DFT results

SiH₃Cl* → SiH₂Cl* + H* on the Si-terminated CoSi₂(111) surface with 3.4 acac/nm² preadsorbed, 1.49 nm² cell, acac: acetylacetonate / optB88-vdW//rev-vdW-DF2 (remark: the same calculation in rev-vdW-DF2 missed its lab check on clean surfaces' barriers; the layer has a lower arrangement that the search missed; a lower path, on which other bonds change too, may exist; a lower path may have been missed; DFT didn't follow the whole path) / E_TS − E_IS, with the adsorbed reactant as initial state 1.37 eV / apparent activation barrier, referenced to the gas-phase reactant 1.05 eV